First-principles data

Cs2TlIrCl6 (Fm-3m) by r2SCAN+rVV10 => cell volume per atom 29.8 Å³/atom